r2SCAN run on rubidium ruthenium oxide Rb4RuO5 [C2], (100) slab finished: specific surface energy = 0.37 J m⁻²
r2SCAN run on hafnium ruthenium phosphide HfRu6P4 [P-6m2], (11-22) slab finished: specific surface energy = 2.22 J m⁻²
r²SCAN+rVV10 run on silver tantalum telluride Ag3TaTe4 [P-43m], (100) slab (remark: may be polar) finished: specific surface energy = 0.49 J m⁻²
r2SCAN run on Nd-Rh-Al compound Nd2Rh3Al9 [Cmcm], (110) slab finished: specific surface energy = 1.67 J m⁻²
r²SCAN+rVV10 run on Ca2CuO2Cl [R-3m], (10-14) slab finished: specific surface energy = 0.78 J m⁻²
r2SCAN run on magnesium zirconium oxide MgZr2O5 [Cmcm], (001) slab finished: specific surface energy = 1.12 J m⁻²
r²SCAN+rVV10 run on Zr2Se3S3 [Pm], (10-3) slab finished: specific surface energy = 0.31 J m⁻²
r2SCAN run on cadmium tin fluoride CdSnF6 [R-3], (01-12) slab finished: specific surface energy = 0.38 J m⁻²
r2SCAN run on Pt8Si2B [C2/m], (111) surface finished: specific surface energy = 1.67 J m⁻²
r²SCAN+rVV10 run on calcium bismuth sulfide CaBi4S7 [Cm], (001) slab, another termination finished: specific surface energy = 0.33 J m⁻²
r²SCAN+U run on bismuth manganese aluminum oxide BiMnAlO5 [Pbam], (100) slab finished: specific surface energy = 1.01 J m⁻²
r²SCAN+rVV10 run on Ca2Ga2Br [P63/mmc], (0001) surface finished: specific surface energy = 0.47 J m⁻²
r²SCAN+U run on yttrium molybdenum oxide Y3MoO6 [R-3], (11-20) slab finished: specific surface energy = 1.52 J m⁻²
r2SCAN run on Ti3Mo3B4 [Amm2], (131) surface finished: specific surface energy = 3.18 J m⁻²
r2SCAN run on sodium silver gallium fluoride NaAg2GaF6 [P2_1/c], (010) slab finished: specific surface energy = 0.49 J m⁻²
r2SCAN run on ZnCN2 [P4_2/mmc], (102) slab finished: specific surface energy = 0.48 J m⁻²